Calculated properties

- Ag (space group Fm-3m, #225), vacancy-assisted Na migration, on Ag's site, paired with a vacancy of Ag: optB86b-vdW on r2SCAN geometries (remark: not checked against measurements) 3D migration barrier 0.62 eV, energy of the highest solute–vacancy exchange transition state above the lowest-energy solute–vacancy pair 0.23 eV, solute–vacancy binding energy (positive = attractive) 0.10 eV
- CoSi2 (space group Fm-3m, #225), vacancy-assisted In migration, on Si's site, paired with a vacancy of Si: RPBE on r2SCAN geometries (remark: not checked against measurements; activation energies built on it missed their lab check) activation energy for migration within the (1-11) plane 1.53 eV, E_m (3D), upper bound 1.53 eV, energy of the highest solute–vacancy exchange transition state above the lowest-energy solute–vacancy pair 1.57 eV
- Os (space group P63/mmc, #194), vacancy-assisted Ti migration, on Os's site, paired with a vacancy of Os: DFT (r2SCAN) (remark: not checked against measurements) activation energy for migration within the (001) plane 3.20 eV, E_m (3D), upper bound 3.29 eV, energy of the highest solute–vacancy exchange transition state above the lowest-energy solute–vacancy pair 1.52 eV, solute–vacancy binding energy (positive = attractive) 0.09 eV
- Ti2N (space group P42/mnm, #136), vacancy-assisted Bi migration, on Ti's site, paired with a vacancy of Ti: RPBE on r2SCAN geometries (remark: not checked against measurements; activation energies built on it missed their lab check) energy barrier for migration parallel to [001] 2.91 eV, E_m (3D), upper bound 3.29 eV, energy of the highest solute–vacancy exchange transition state above the lowest-energy solute–vacancy pair 2.91 eV
- Mo3Si (space group Pm-3n, #223), Mn_i diffusion: PBEsol on r2SCAN geometries (remark: not checked against measurements) 3D migration barrier 0.95 eV, highest saddle-point energy along the Mn diffusion path relative to bulk Mn 5.96 eV
- Ni2Si (space group Pnma, #62), vacancy-assisted Be migration, on Ni's site, paired with a vacancy of Ni, axes b < a < c: RPBE on r2SCAN geometries (remark: not checked against measurements; activation energies built on it missed their lab check) energy barrier for migration parallel to [010] 0.99 eV, in-plane (001) migration barrier, upper bound 1.23 eV, E_m (3D), upper bound 1.24 eV, energy of the highest solute–vacancy exchange transition state above the lowest-energy solute–vacancy pair 0.99 eV
- NbB2 (space group P6/mmm, #191), Ge_i diffusion: RPBE on r2SCAN geometries (remark: not checked against measurements; a lower path may be missing) activation energy for migration within the (001) plane 3.21 eV, E_m (3D), upper bound 3.55 eV, highest saddle-point energy along the Ge diffusion path relative to bulk Ge 12.39 eV, migration barrier for purely interstitial diffusion, without occupying a host lattice site 0.44 eV
- diffusion of the pair of substitutional P and a vacancy on Ru sites along the Σ9 (221)[1-10] symmetric tilt grain boundary in CsCl-type RuAl: DFT-PBEsol (remark: not checked against measurements; the defect's lowest form includes an antisite, and might come apart; a path might leave an antisite behind) migration activation energy E_a,m parallel to [1-10] 2.27 eV, migration activation energy E_a,m parallel to [11-4] 3.06 eV, lowest-direction migration energy relative to bulk -0.22 eV, migration barrier in the easiest direction minus the bulk's, plus the segregation energy -2.95 eV
- diffusion of the interstitial F in bulk tetragonal WSi2: DFT-PBEsol (remark: the same calculation in r2SCAN missed its lab check) E_mig 0.30 eV
- diffusion of the interstitial H in bulk RhAl: DFT (r2SCAN) (remark: this method missed its lab check) E_mig 0.34 eV
- diffusion of the N self-interstitial along the Σ13 (510)[001] symmetric tilt grain boundary in rock-salt TiN: DFT (r2SCAN) (remark: not checked against measurements; may depend on the cell's width) migration activation energy E_a,m parallel to [1-50] 4.30 eV, lowest-direction migration energy relative to bulk 0.46 eV, migration barrier in the easiest direction minus the bulk's, plus the segregation energy -4.42 eV
- diffusion of the pair of substitutional Ru and a vacancy on Al sites along the Σ5 (310)[001] symmetric tilt grain boundary in CsCl-type IrAl: DFT (r2SCAN) (remark: not checked against measurements; not relaxed in its magnetic state) migration activation energy E_a,m parallel to [001] 0.97 eV
- W (space group Pm-3n, #223), vacancy-assisted Zr migration, on W's site, paired with a vacancy of W: optB86b-vdW on r2SCAN geometries (remark: not checked against measurements) energy barrier for migration parallel to [100] 3.57 eV, E_m (3D), upper bound 3.79 eV, energy of the highest solute–vacancy exchange transition state above the lowest-energy solute–vacancy pair 0.14 eV, solute–vacancy binding energy (positive = attractive) 0.69 eV
- HfC (space group Fm-3m, #225), vacancy-assisted Au migration, on C's site, paired with a vacancy of C: DFT (r2SCAN) (remark: not checked against measurements; activation energies built on it missed their lab check) 3D migration barrier 4.05 eV, energy of the highest solute–vacancy exchange transition state above the lowest-energy solute–vacancy pair 2.49 eV
- NbN (space group P-6m2, #187), Ta_i diffusion: RPBE on r2SCAN geometries (remark: not checked against measurements; the whole cell distorts, so it may depend on the cell's size; a lower path may be missing) energy barrier for migration parallel to [001] 3.07 eV, 3D migration barrier 3.17 eV, highest saddle-point energy along the Ta diffusion path relative to bulk Ta 13.51 eV
- diffusion of the interstitial O along the coincidence interface of C54 TiSi2(001) with Ru(0001), matched at 1:3 surface cells, rotated by 29.9°, Ru strained by 2% and 1.4%, with a the shortest axis and c the longest: DFT (r2SCAN) (remark: this method missed its lab check; an idealized interface) migration activation energy E_a,m parallel to [110] 0.56 eV, E_a for in-plane migration perpendicular to [110] 0.56 eV, lowest-direction migration energy relative to bulk 0.10 eV, migration barrier in the easiest direction minus the bulk's, plus the segregation energy -0.46 eV
- OsAl (space group Pm-3m, #221), vacancy-assisted Rh migration, on Os's site, paired with a vacancy of Os: DFT (r2SCAN) (remark: not checked against measurements; activation energies built on it missed their lab check) 3D migration barrier 2.96 eV, energy of the highest solute–vacancy exchange transition state above the lowest-energy solute–vacancy pair 2.46 eV
- TaSi2 (space group P6222), Cr migration by the interstitial mechanism: PBEsol on r2SCAN geometries (remark: not checked against measurements; a lower path may be missing) energy barrier for migration parallel to [001] 1.85 eV, 3D migration barrier 2.18 eV, highest saddle-point energy along the Cr diffusion path relative to bulk Cr 4.83 eV
- Ti5Si3 (space group P63/mcm, #193), Cd_i diffusion: optB86b-vdW on r2SCAN geometries (remark: not checked against measurements; a structure wasn't relaxed in its final electronic state) energy barrier for migration parallel to [001] 1.24 eV, E_m (3D), upper bound 4.22 eV, highest saddle-point energy along the Cd diffusion path relative to bulk Cd 3.47 eV, ΔE (true interstitial − most stable form, on a host atom's site) 0.50 eV, migration barrier for purely interstitial diffusion, without occupying a host lattice site 0.74 eV
- ZrSi2 (space group Cmcm, #63), vacancy-assisted Ru migration, on Zr's site, paired with a vacancy of Zr, axes c < a < b: PBEsol on r2SCAN geometries (remark: not checked against measurements; activation energies built on it missed their lab check) energy barrier for migration parallel to [100] 3.70 eV, in-plane (010) migration barrier, upper bound 4.00 eV, E_m (3D), upper bound 5.16 eV, energy of the highest solute–vacancy exchange transition state above the lowest-energy solute–vacancy pair 3.70 eV
- TiSi (space group Pnma, #62), vacancy-assisted Hf migration, on Ti's site, paired with a vacancy of Ti, axes b < c < a: RPBE on r2SCAN geometries (remark: not checked against measurements; activation energies built on it missed their lab check) energy barrier for migration parallel to [010] 3.25 eV, E_m (3D), upper bound 3.80 eV, energy of the highest solute–vacancy exchange transition state above the lowest-energy solute–vacancy pair 3.10 eV
- Mo3Al (space group Pm-3n, #223), vacancy-assisted Mg migration, on Mo's site, paired with a vacancy of Mo: optB86b-vdW on r2SCAN geometries (remark: not checked against measurements; an upper bound; activation energies built on it missed their lab check) energy barrier for migration parallel to [010] 3.69 eV, E_m (3D), upper bound 3.94 eV, energy of the highest solute–vacancy exchange transition state above the lowest-energy solute–vacancy pair 2.38 eV
- Ni2Al3 (space group P-3m1, #164), vacancy-assisted Os migration, on Al's site, paired with a vacancy of Al: optB86b-vdW on r2SCAN geometries (remark: not checked against measurements; activation energies built on it missed their lab check) activation energy for migration within the (001) plane 1.42 eV, E_m (3D), upper bound 1.49 eV, energy of the highest solute–vacancy exchange transition state above the lowest-energy solute–vacancy pair 1.42 eV
- ScAl (space group Pm-3m), Al migration by the vacancy mechanism, self-diffusion: optB86b-vdW on r2SCAN geometries (remark: not checked against measurements; the whole cell distorts, so it may depend on the cell's size; an upper bound; activation energies built on it missed their lab check) 3D migration barrier 2.46 eV